DFT results

formula, symmetry, case, functional, remark, result
CNTa₂, P3m1, -, PBEsol, -, calculated E_gap 0.00 eV
AlIn₃P₂Sb₂, Pm, "Se atom occupying a P lattice site (next to 1 Al and 3 In), sublattice concentration 1/8", r2SCAN, -, lattice parameter along the a axis 6.040 Å; unit cell dimension b 4.368 Å; length of lattice vector c 8.752 Å; average bond length at the dopant site (4 nearest neighbors) 2.714 Å; relative change in volume per atom 1.385 %
Al₂As₃In, P1, "Ga atom occupying an In lattice site (site 2 of 2), sublattice concentration 1/4", r2SCAN, -, lattice parameter along the a axis 4.088 Å; unit cell dimension b 7.082 Å; length of lattice vector c 10.81 Å; average bond length at the dopant site (4 nearest neighbors) 2.465 Å; relative change in volume per atom -1.851 %
Cd₅HgS₃Se₃, Cm, "neutral vacant Se site (site 3 of 3), periodic cell with 36 atoms", r2SCAN, -, calculated width of the largest electronic gap close to E_F 1.415 eV; calculated energy gap between occupied and unoccupied states 1.415 eV
In4Ga3N7, R3m, "neutral N vacancy (site 5 of 7), 42-atom cell", r2SCAN+rVV10, "doubtful: the moment doesn't fit the electron count, so bands are partly filled on this k-mesh", total spin magnetic moment of the cell 0.769 μ_B; maximum site-projected spin moment 0.050 μ_B
YInO3, P63cm, -, PBEsol, -, ΔH_f -2.65 eV per atom
C₄HfNb₅, P1̄, "neutral vacant C site (next to 2 Hf and 4 Nb), periodic cell with 30 atoms", r2SCAN, -, mean outward NN displacement Δr around the defect 0.056 Å; maximum displacement of a host atom from its unrelaxed position 0.120 Å
BiCuSnTe₃, P2₁/m, -, PET-OMAD-S (machine-learned potential), without LO-TO splitting, maximum zone-center phonon frequency (no LO-TO splitting) 198 cm-1
I₂PdSe, P1̄, -, MACE-MPA-0+D3(BJ) (machine-learned potential), -, G_H 8.41 GPa; Young's modulus (Voigt–Reuss–Hill average) 22.35 GPa; Poisson's ratio from the Hill-averaged bulk and shear moduli 0.330; longitudinal wave velocity of the polycrystalline aggregate 2.310 km/s; transverse sound velocity v_t of the polycrystalline aggregate 1.165 km/s; θ_D from the mean sound velocity 126.0 K
CsInBr3, P-1, -, LDA, -, calculated E_gap 2.57 eV
Al₃Au₂Y, P6/mmm, -, HSE06, -, density of electronic states g(E) within roughly 0.4 eV on either side of the Fermi level 0.236 states/eV per atom
Cu₄Rh₃, I4/mmm, -, LDA, -, density of electronic states g(E) within roughly 0.4 eV on either side of the Fermi level 1.002 states/eV per atom
Au₈Cu₂Mn, -, "(110)-cut slab, around 8 Å in thickness, indices relative to the ordered structure's axes, outermost Au exchanged for Pd", HSE06, doubtful, spin polarization P close to the Fermi level -5.75 %
GaMgPt₂, P6₃/mmc, "(112̄0) face, film thickness 10.6 Å", rev-vdW-DF2, doubtful, density of electronic states g(E) within roughly 0.2 eV on either side of the Fermi level 0.450 states/eV per atom
MoV₈, I4/mmm, -, PBEsol, -, density of electronic states g(E) within roughly 0.2 eV on either side of the Fermi level 1.478 states/eV per atom
FeO₆Sr₂Ta, -, "(010)-cut slab, about 11 Å thick, with selenium in place of the outermost oxygen", PBEsol, -, calculated E_gap 0.00 eV
BiHf₂SbTi₂, I4mm, "(100) face, film thickness 7.9 Å", HISS, -, density of electronic states g(E) within roughly 0.2 eV on either side of the Fermi level 0.640 states/eV per atom
Cl₆LiTiTl₂, P3̄m1, "(101̄0) face, film thickness 17.8 Å", HSE06, -, magnetic moment per atom 0.10 μ_B/atom
AsBaCu, P6₃/mmc, -, HSE12s, -, density of electronic states g(E) within roughly 0.4 eV on either side of the Fermi level 0.051 states/eV per atom
MoRh₂Ti₃, P3̄m1, -, r2SCAN, -, ΔH_f -0.70 eV per atom
SeSr₃Te₂, Immm, "(100) face, film thickness 9.1 Å", HSE06, -, EA 2.15 eV
Cu₃Pd₁₃, Amm2, "neutral vacant Cu site (next to 1 Cu and 11 Pd), periodic cell with 32 atoms", r2SCAN, -, density of electronic states g(E) within roughly 0.4 eV on either side of the Fermi level 1.413 states/eV per atom
GeIO₆Rb, P312, "(112̄0) face, film thickness 10.1 Å", r2SCAN, -, specific surface energy 0.88 J/m²
GeS₅Sc₆, C2/m, "(010) face, film thickness 16.5 Å", r2SCAN+SOC, -, specific surface energy 1.11 J/m²